Compound, Space group, Theory, Result
VF5, Pnma, r²SCAN+rVV10 and r²SCAN, Froehlich coupling parameter of the electron polaron 11.6; mean longitudinal optical phonon energy 48 meV
lithium nitride hydride, "I4_1/a, #88", r2SCAN, Froehlich coupling parameter of the electron polaron 1.22; polaronic binding energy of a conduction electron 99 meV; electron polaron mass 0.65 m_0; Fröhlich coupling constant α for holes 3.20; hole polaron binding energy 266 meV; polaron effective mass m_p* (holes) 6.9 m_0